ωB97M-V//ωB97X-D3(BJ) run on the gas-phase dissociation GeHMeCl2 → GeMeCl2 + H (remark: not checked against measurements) finished: BDE(0 K) = 3.39 eV
PBE0-D3(BJ)//ωB97X-D3(BJ) run on the gas-phase dissociation InH2(NHMe) → InH(NHMe) + H (remark: not checked against measurements) finished: BDE(0 K) = 2.93 eV
r2SCAN-D4//ωB97X-D3(BJ) run on the gas-phase dissociation WHF → WF + H (remark: not checked against measurements) finished: BDE(0 K) = 3.05 eV
B2GP-PLYP-D3(BJ)//ωB97X-D3(BJ) run on the gas-phase dissociation NEtMe → C2H5 + NMe, parent molecule: ethylmethylaminyl radical (remark: not checked against measurements) finished: BDE(0 K) = 3.01 eV
r2SCAN-D4//ωB97X-D3(BJ) run on gas-phase dissociation SiBr(OMe) → SiBr + OCH3 (remark: not checked against measurements) finished: BDE(0 K) = 4.50 eV
B2GP-PLYP-D3(BJ)//ωB97X-D3(BJ) run on reaction PCl₂(NCO)(g) → PCl₂(g) + NCO(g) (remark: not checked against measurements) finished: BDE(0 K) = 3.64 eV
r2SCAN-D4//ωB97X-D3(BJ) run on reaction Lu(OH)₃(g) → Lu(OH)₂(g) + OH(g) (remark: not checked against measurements) finished: BDE(0 K) = 5.02 eV
r2SCAN-D4//ωB97X-D3(BJ) run on gas-phase bond fission of TiF₃(NH₃) yielding TiF₂(NH₃) + F (remark: not checked against measurements) finished: BDE(0 K) = 6.13 eV
r2SCAN-D4//ωB97X-D3(BJ) run on gas-phase dissociation GaH2(SMe) → GaH(SMe) + H (remark: not checked against measurements) finished: BDE(0 K) = 3.26 eV
B2GP-PLYP-D3(BJ)//ωB97X-D3(BJ) run on gas-phase dissociation AlH2(nPr) → AlH(nPr) + H (remark: not checked against measurements) finished: BDE(0 K) = 3.50 eV
B2GP-PLYP-D3(BJ)//ωB97X-D3(BJ) run on gas-phase dissociation GaHMe2 → GaHMe + CH3 (remark: not checked against measurements) finished: BDE(0 K) = 3.19 eV
CCSD(T)//ωB97X-D3(BJ) run on gas-phase bond fission of HfF₂Cl₂ yielding HfFCl₂ + F (remark: not checked against measurements) finished: BDE(0 K) = 6.89 eV
ωB97M-V//ωB97X-D3(BJ) run on reaction Ir(PF₃)₂(g) → Ir(PF₃)(g) + PF₃(g) (remark: not checked against measurements) finished: BDE(0 K) = 1.35 eV
CCSD(T)//ωB97X-D3(BJ) run on gas-phase dissociation SiCpCl2 → SiCpCl + Cl (remark: not checked against measurements) finished: BDE(0 K) = 2.55 eV
B2GP-PLYP-D3(BJ)//ωB97X-D3(BJ) run on the gas-phase dissociation TaCl3(OH) → TaCl3 + OH (remark: not checked against measurements; a ground state's spin is unsure) finished: BDE(0 K) = 4.92 eV
r2SCAN-D4//ωB97X-D3(BJ) run on reaction PtO(OH)(g) → PtO(g) + OH(g) (remark: not checked against measurements) finished: BDE(0 K) = 3.53 eV